Simulation summary

## SiCl3CH2CHCH2 adsorbed on Co/Si-terminated CoSi2(110)
r2SCAN+rVV10//rev-vdW-DF2 results
remark: the same calculation in rev-vdW-DF2 missed its lab check on binding energies
harmonic-oscillator adsorption free energy at 10 Pa, 200 °C: -0.10 eV
harmonic-oscillator adsorption free energy at 10 Pa, 300 °C: 0.21 eV
harmonic-oscillator adsorption free energy at 10 Pa, 400 °C: 0.52 eV

## the Σ11 (332)[1-10] symmetric tilt grain boundary in CsCl-type IrAl
r2SCAN results
remark: not checked against measurements
grain boundary formation energy: 1.364 J/m^2
Vxs/A: 0.60 Å

## HF adsorbed on 4H-SiC(0001), with one H on each top Si atom, coverage 1.02 per nm², intact
CCSD(T)-corrected RPA+rSE//r2SCAN+rVV10 results
remark: not checked against measurements
binding energy to the surface (negative if bound): -0.07 eV

## polar Pca2₁ phase of Hf0.5Zr0.5O2 with 12.5 cat.% Ti, stress-free, one quasi-random Hf14Zr14Ti4O64 cell, uniform polarization reversal through the tetragonal structure
r2SCAN+rVV10 results
remark: the tetragonal structure is distorted
average anion displacement relative to the cations: 0.560 Å
effective charge of an anion over its travel: -1.97 e

## Ta at the Σ13 (510)[001] STGB in bcc Mo, substituting for Mo 3.0 Å from the boundary plane, one solute atom per 0.76 nm²
r2SCAN results
remark: this method missed its lab check
dopant or impurity segregation energy, bulk Mo substitutional site as zero (negative if trapped): 0.18 eV

## reaction Rh(CH3CH(CH2)CH3)Cl2* → Rh(CH3C(CH2)CH3)Cl2* + H* on Al/Rh-terminated RhAl(110)
rev-vdW-DF2 results
remark: this method missed its lab check; the saddle is mainly another motion than the bond's breaking; further bonds break past the saddle
barrier height from the adsorbed reactant to the transition state: 0.27 eV

## TaF5 on an unpassivated Ge(100) wafer surface, p(2×2) with buckled dimers, coverage 0.78 per nm², intact
r2SCAN+rVV10 results
net QTAIM charge of the adsorbate: -0.34 e
ΔE_vac on adsorption: 0.40 eV

## amorphous Si3N4 with 4.3 NH2 and 4.3 NH per nm², reaction Mo(PhEt)2 → Mo(PhEt)* + PhEt (Mo(PhEt)2 = bis(ethylbenzene)molybdenum) at a full inhibitor layer of acetylacetone (enol) (bound by Hacac + NH2* → C5H7O2* + NH3; 3.4 per nm²), less one molecule per cell,, 1.16 nm² cell, gas at 10 Pa
transition-state theory on r2SCAN+rVV10 results
remark: not checked against measurements; crowded by its periodic images; from a constrained structure, not a true saddle; its edge-sharing tetrahedra may be unusually reactive; one patch of a glass that a learned potential made; the slab has a lower form; the true top may be higher; with estimated vibrations
lg(A/s⁻¹) for the forward reaction of the adsorbed reactant, T = 250 °C: 11.1
log10 of the first-order rate constant for reaction of the adsorbed species, in s⁻¹, at 250 °C: -22.5

## In_6 on low-temperature (α) cristobalite SiO2(101), 4.9 F·nm⁻², unreacted with the surface
rev-vdW-DF2 results
remark: the same calculation in r2SCAN+rVV10 missed its lab check; the flat form isn't level
energy of the heaped or upright form less the flat-lying form: -0.27 eV

## gaseous N,N-dimethylpropylamine (NMe2Pr), C atom (bonded to 3 H and N; one of 2 alike), isolated molecule
r2SCAN+rVV10 results
min. C-H bond distance: 1.09 Å
longest C-H bond distance: 1.11 Å
internuclear distance of the carbon-nitrogen bond: 1.45 Å

## gas-phase dissociative electron attachment e⁻ + Ru(acac) → Ru⁻ + acac, acac: acetylacetonato
CCSD(T)//ωB97X-D3(BJ) results
remark: not checked against measurements; a ground state's spin is unsure; an atom's spin-orbit lowering may be too small
thermochemical reaction threshold ΔE(0 K): 2.29 eV

## gas-phase oxidative-addition TS for RhCl(CO) + CH3CH2I → Rh(C2H5)ClI(CO), singlet path
ωB97X-D3(BJ) results
r_C–I (breaking bond): 2.40 Å
Mayer bond order (MBO) of the C–I bond being broken: 0.69
Rh-C distance (forming bond): 2.31 Å
MBO of the forming Rh–C bond: 0.35
Rh-I distance (forming bond): 2.60 Å
MBO of the forming Rh–I bond: 0.65

## formation of 2 carbon adatoms from surface-bound C2 on the Al-terminated (110) facet of Al3Ta
RPBE//rev-vdW-DF2 results
remark: a much lower path may exist
barrier height from the adsorbed reactant to the transition state: 2.37 eV

## the Σ75 (7-51)[11-2] symmetric tilt grain boundary in fcc Au
PBEsol results
remark: not checked against measurements; a lower structure may exist; the work of separation may be too high; may not be converged; may depend on the cell's size; the boundary is a wide layer
work of separation (W_sep): 2.10 J/m^2

## interfacial Pd in the coincidence cell of Cu(111) on Ta-terminated trigonal Ta2N(0001), one solute atom per 0.72 nm², matched at 13:9 surface cells, rotated by 13.9°, Ta2N strained by -1.2% and -1.2%
RPBE results
remark: not checked against measurements; an idealized interface, with no sites tried inside the Ta2N
min E_seg vs. substitutional solute in bulk Cu (E_seg < 0: segregation favored): -0.12 eV

## reaction Cu(P(CH3)3)(Cp)* + O* → Cu(cyclo[CCHCHCHCH])(P(CH3)3)* + OH* on Cu(111)
RPBE//rev-vdW-DF2 results
remark: this method puts whole depositions too far uphill
ΔE_rxn (species adsorbed separately): -0.56 eV